(100) TaWN₂ surface [No. 44], 7.3 Å thick layer / PBEsol / work function: 4.64 eV
MgTe₃ [No. 113] / PBEsol / computed smallest direct gap: 0.584 eV